First-principles data

Calculations on a single tantalum atom on the (111) face of palladium with PBEsol (remark: the same calculation in r2SCAN+rVV10 missed its lab check on barriers) yield a hopping diffusion barrier in the easiest direction of 0.078 eV.
With r²SCAN+rVV10, we obtain for the ligand transfer F* + Si(CH3)3(NMe2) → NMe2* + SiF(CH3)3, which hands NMe2 to a top Si atom (originally bonded to 3 N and 1 F) on β-Si3N4(0001) surface terminated with 6.0 F and 6.0 NH per nm² (lateral cell area of 1.50 nm²) a zero-point correction to the activation barrier (from the adsorbed state) of -0.04 eV, a zero-point correction to the transition-state energy (relative to the separated reactants) of -0.04 eV, a zero-point correction to the adsorption energy before reaction of 0 eV and a zero-point correction to the reaction energy (from the separated reactants to the separated products) of 0.00 eV.
With ωB97M-V//r²SCAN+rVV10, we obtain for the reaction O-Hf(C5H5)2Me* + H2O → O-Hf(C5H5)2(OH)* + CH4 (co-reactant's ligand exchange; following O-H* + HfCp2Me2 → O-Hf(C5H5)2Me* + CH4; the grafted Hf is bonded to one O of the surface) on α-cristobalite SiO2(101) terminated by 4.9 non-geminal single silanol groups per nm² (1.63 nm² slab cell) (remark: not checked against measurements) an adsorption energy before reaction (negative if bound) of -0.60 eV, a reaction energy (from the separated reactants to the separated products) of -1.69 eV, a reaction energy (from the separated reactants to the adsorbed products, before desorption) of -1.91 eV and a desorption energy of the gaseous product of 0.22 eV.
Calculations on the gas-phase dissociation Si(NH2)(OMe)3 → Si(OMe)3 + NH2 with CCSD(T)//ωB97X-D3(BJ) (remark: not checked against measurements) yield a bond dissociation energy at 0 K of 4.96 eV.
Calculations on a Ga DB backed by three N atoms near the GaN(1-100)/SiO2 interface (0.7 Å into the GaN from interface 2, total charge +1, reaction: Ga-H + H on an anion → bare Ga + H2) with HISS + transition-state theory with a kT/h prefactor (remark: one path at one site in one model; not checked against measurements) yield a log10 of the zero-point-corrected reverse rate per second (at 125 °C) of 8.9 and a log10 of the zero-point-corrected reverse rate per second (at 400 °C) of 10.8.
Calculations on the transition state for the gas-phase protolysis reaction SiHCl2F + HF → SiCl2F2 + H2 (singlet reaction channel) with ωB97X-D3(BJ) yield a magnitude of the imaginary frequency of 1087 cm-1, a Si-H distance (additional bond between the two reactants) of 1.78 Å, a Si-H Mayer bond order (additional bond between the two reactants) of 0.21 and a total Hirshfeld charge on the first reactant's atoms of 0.02 e.
With transition-state theory with Eckart tunneling on r²SCAN-D4//ωB97X-D3(BJ), we obtain for the gas-phase abstraction Pt(CH3)3Cp + O → Pt(CH2)(CH3)2Cp + OH (remark: not checked against measurements) a log10 of the rate constant in cm³ molecule⁻¹ s⁻¹ (100 °C, high-pressure limit) of -9.2, a log10 of the rate constant in cm³ molecule⁻¹ s⁻¹ (200 °C, high-pressure limit) of -9.2, a log10 of the rate constant in cm³ molecule⁻¹ s⁻¹ (300 °C, high-pressure limit) of -9.2 and a log10 of the rate constant in cm³ molecule⁻¹ s⁻¹ (400 °C, high-pressure limit) of -9.4.
With transition-state theory with Eckart tunneling on PBE0-D3(BJ)//ωB97X-D3(BJ), we obtain for the gas-phase reaction SiHF(CH3)2 + HF → SiHF2CH3 + CH4 (remark: the same calculation in ωB97M-V missed its lab check on rates) a log10 of the rate constant in cm³ molecule⁻¹ s⁻¹ (100 °C, high-pressure limit) of -29.8, a log10 of the rate constant in cm³ molecule⁻¹ s⁻¹ (200 °C, high-pressure limit) of -26.3, a log10 of the rate constant in cm³ molecule⁻¹ s⁻¹ (300 °C, high-pressure limit) of -24.1 and a log10 of the rate constant in cm³ molecule⁻¹ s⁻¹ (400 °C, high-pressure limit) of -22.4.